First-principles data

MoCo (space group Pnma) by HISS -> computed VBM–CBM gap 0.00 eV